GGA-PBE gives manganese niobium oxide (MnNbO₄) in I4₁md, No. 109 a maximum local moment m_max of 3.16 μ_B, a μ_0M_s of 0.00 T and a min(E_non-FM) − E_FM of -11 meV per magnetic atom.
r²SCAN+U gives PdVSiO₅ in Cmme, No. 67 a maximum local moment m_max of 0.74 μ_B, a μ_0M_s of 0.00 T and a min(E_non-FM) − E_FM of -1 meV per magnetic atom.
r²SCAN+U gives potassium manganese fluoride (K₃Mn₄F₁₂) in P4/mmm, No. 123 a maximum local moment m_max of 4.04 μ_B, a μ_0M_s of 0.80 T, an abs(P(E_F)) of 100 % and a min(E_non-FM) − E_FM of 11 meV per magnetic atom.
r²SCAN+U gives K2CrO3 in Cmc21 (remark: the magnetic order is undecided) a maximum local moment m_max of 1.52 μ_B, a μ_0M_s of 0.21 T and a min(E_non-FM) − E_FM of 0.0 meV per magnetic atom.